At the rev-vdW-DF2 on r2SCAN+rVV10 geometries level, one H2O molecule in amorphous InGaZnO4 (at one cell's lowest site, centred 2.33 Å from the nearest atom of the undisturbed glass, closest contact H to O 1.48 Å) (remark: not checked against measurements; a learned potential made the glass; bonds of the glass change; for the intact gas, which may also react with the glass) shows an insertion energy (from the gas phase, negative when bound) of -1.00 eV. According to HSE06 (partly with r2SCAN force constants) + T-matrix and Boltzmann transport, Si on a lattice site in diamond-cubic germanium (charge-neutral) (remark: the same calculation in r2SCAN missed its lab check) has a critical defect concentration for a 10% drop in κ_L at 300 K of 8.2e+19 cm⁻³. At the r2SCAN+rVV10 level, the etch step (*Si)2SiCl2 + Cl(g) → (*Si)SiCl3 + *Si• (Cl• breaking the Si-Si back bond; once the site has reacted with 1 HCl) on dimer-reconstructed Si(100)-(2×1) surface with each dimer atom capped by one H (surface area of 1.18 nm² per cell) (remark: not checked against measurements; the radical is already chemically bound; without the halogen atom's spin-orbit coupling) shows an energy of adsorption before the reaction step (negative if bound) of -1.35 eV. According to r2SCAN+rVV10, one Xe atom in hydrogenated amorphous silicon carbon nitride (SiCN:H) with 21 at.% H (model composition Si46N32C26H28) (remark: not checked against measurements; the glass is a bond-switching model; in some cells counted from a lower form of the glass) has an E_sol (most stable site, vs. free gas, < 0 if bound, median of 5 cells) of -0.20 eV and a zero-point-corrected solution energy at the lowest-energy site (gas-phase reference, negative when bound, median over 5 cells) of -0.19 eV. At the r2SCAN+rVV10 level, Fe adatom on free-standing O-doped 1H-WS2 monolayer (one upper-face S replaced by O) (landing site when arriving from above) shows a Bader charge of Fe of 0.62 e, an atomic moment of iron by Hirshfeld analysis of 3.58 μ_B, a spin moment of the whole cell (N↑ − N↓) of 4 μ_B, a shortest Fe–O interatomic distance of 2.07 Å, a shortest Fe–S interatomic distance of 2.32 Å and a shortest Fe–W interatomic distance of 2.70 Å. According to scalar-relativistic ωB97M-V, an isolated pair of neutral Cu and Pb atoms (lowest electronic state found, relative to the separate atoms) (remark: not checked against measurements; lacks spin-orbit coupling, which matters here) has a potential energy of interaction with the atoms 1.6 Å apart of 12.22 eV, a potential energy of interaction with the atoms 1.8 Å apart of 3.722 eV, a potential energy of interaction with the atoms 2 Å apart of 0.122 eV and a potential energy of interaction with the atoms 2.2 Å apart of -1.330 eV. According to rev-vdW-DF2, the reaction CHCHCHC* → CHCHCC* + H* on Al/Ir-terminated IrAl(110) has a C–H distance in the transition state, breaking bond of 1.49 Å, a ν_imag of the transition state (magnitude, slab frozen) of 1307 cm^-1, a net adsorbate charge at the transition state from Bader analysis of -1.14 e and a ZPE correction to E_a,fwd of -0.18 eV. At the rev-vdW-DF2 level, dissociation of adsorbed CHNH2 into adsorbed CNH2 and an adsorbed H atom on Al-terminated γ-TiAl(110) (remark: this method missed its lab check) shows a transition-state energy relative to the adsorbed reactant of 0.33 eV. At the B2GP-PLYP-D3(BJ)//ωB97X-D3(BJ) level, gaseous Y(EtCp) (name: (ethylcyclopentadienyl)yttrium) (remark: not checked against measurements; a ground state's spin is unsure) shows an ionization energy without geometry relaxation of 5.42 eV, an IP_ad (cation rearranges during geometry optimization) of 5.29 eV and a VEA of 0.22 eV. According to rev-vdW-DF2, an ordered monolayer of the alkyne C12H5F17 (R-C≡CH → RCC* + ½ H2, R = 1H,1H,2H,2H-perfluorodecyl) on bare Mo(110) substrate (Γ = 2.38 molecules nm⁻², 1/cell) (remark: this kind of calculation missed its lab check; such tilts were far too large) has a tail tilt angle θ from the surface normal of 52 degrees. At the transition-state theory on rev-vdW-DF2//r2SCAN+rVV10 level, (cyclopentadienyl)tris(dimethylamido)hafnium adsorbed on a full inhibitor layer of methanesulfonic acid (bound by MeSO3H + OH* → CH3SO3* + H2O; 4.2 per nm²), less one molecule per cell, on amorphous HfO2 film surface with an areal OH density of 6.7/nm² (1.19 nm² supercell, gas pressure 10 Pa) (remark: not checked against measurements; one patch of a glass that a learned potential made; the reference layer relaxed to a lower form; with estimated vibrations) shows a log10 of the equilibrium fractional coverage by the intact molecule at 250 °C, ignoring reactions of -9.0. At the r2SCAN+rVV10 level, P_S defect in a free-standing GaS monolayer (remark: not checked against measurements) shows a formation energy when neutral (from black P and α-S) of 2.09 eV.